Simulation summary

With PBEsol+DMFT, we obtain for Sn_{Si} in copper metasilicate in Pmma, No. 51 (doped with 12.5% tin) (remark: not the ground state) a largest screened d-shell local moment in the paramagnetic phase of 0.863 μB and a largest instantaneous d-shell magnetic moment of 0.940 μB.

With PBEsol+DMFT, we obtain for neutral V_{Mn} in C2MnY in P63/mmc, No. 194 (32-atom host supercell) a largest screened d-shell local moment in the paramagnetic phase of 2.669 μB and a largest instantaneous d-shell magnetic moment of 3.051 μB.

Calculations on Co4IrPt in P-3m1, No. 164 with PBEsol+DMFT yield a largest screened d-shell local moment in the paramagnetic phase of 1.001 μB, a largest instantaneous d-shell magnetic moment of 1.690 μB and a quasiparticle mass enhancement of 2.248.

With PBEsol+DMFT, we obtain for Co3Ir6ScZr2 in C2/m, No. 12 a largest screened d-shell local moment in the paramagnetic phase of 0.706 μB, a largest instantaneous d-shell magnetic moment of 1.615 μB and a quasiparticle mass enhancement of 1.577.

Calculations on niobium(111) in Fd-3m, No. 227 (thickness t = 6.6 Å) with PBEsol+DMFT yield a largest screened d-shell local moment in the paramagnetic phase of 0.110 μB, a largest instantaneous d-shell magnetic moment of 1.771 μB and a quasiparticle mass enhancement of 1.134.

With PBEsol+DMFT, we obtain for the (111) surface of Ni6BSn2 in Fm-3m (4.3 Å film) a largest screened d-shell local moment in the paramagnetic phase of 0.092 μB, a largest instantaneous d-shell magnetic moment of 1.006 μB and a quasiparticle mass enhancement of 1.443.

Calculations on AgAu4Mn in P4/mmm, No. 123 with PBEsol+DMFT (remark: not the ground state) yield a largest screened d-shell local moment in the paramagnetic phase of 3.940 μB and a largest instantaneous d-shell magnetic moment of 4.019 μB.

Calculations on the (010) surface of ZrMnP in Pnma (5.4 Å film) with PBEsol+DMFT yield a largest screened d-shell local moment in the paramagnetic phase of 3.007 μB and a largest instantaneous d-shell magnetic moment of 3.277 μB.

Calculations on neutral V_{Ni} in Co2NiPt3 in P-3, No. 147 (36-atom host supercell) with PBEsol+DMFT yield a largest screened d-shell local moment in the paramagnetic phase of 1.585 μB and a largest instantaneous d-shell magnetic moment of 1.901 μB.

Calculations on Cr substituting for V (6-fold site) in Mo2V2STe7 in P3m1 (1 in 6) with PBEsol+DMFT yield a largest screened d-shell local moment in the paramagnetic phase of 2.353 μB and a largest instantaneous d-shell magnetic moment of 2.919 μB.

With PBEsol+DMFT, we obtain for Fe9Pd2Pt in P-3m1, No. 164 a largest screened d-shell local moment in the paramagnetic phase of 2.081 μB and a largest instantaneous d-shell magnetic moment of 2.532 μB.

Calculations on La2Rh3Ge in P63/mmc with PBEsol+DMFT yield a largest screened d-shell local moment in the paramagnetic phase of 0.051 μB, a largest instantaneous d-shell magnetic moment of 1.221 μB and a quasiparticle mass enhancement of 1.070.

With PBEsol+DMFT, we obtain for a film with its surfaces parallel to the (110) planes of Co5Pt4 (around 11 Å thick, {100} surface in the parent cubic setting) a largest screened d-shell local moment in the paramagnetic phase of 1.538 μB, a largest instantaneous d-shell magnetic moment of 1.883 μB and a quasiparticle mass enhancement of 3.177.

Calculations on neutral V_{W} in Mo3NbW2 in Cmmm, No. 65 (36-atom host supercell) with PBEsol+DMFT yield a largest screened d-shell local moment in the paramagnetic phase of 0.094 μB and a largest instantaneous d-shell magnetic moment of 1.766 μB.

With PBEsol+DMFT, we obtain for CoRh5(10-10) in P-3m1, No. 164 (thickness t = 6.9 Å) a largest screened d-shell local moment in the paramagnetic phase of 1.202 μB, a largest instantaneous d-shell magnetic moment of 1.804 μB and a quasiparticle mass enhancement of 1.836.

Calculations on Mn_{W} in delta-tungsten carbide (substituted fraction x = 1/18) with PBEsol+DMFT yield a largest screened d-shell local moment in the paramagnetic phase of 0.091 μB and a largest instantaneous d-shell magnetic moment of 1.898 μB.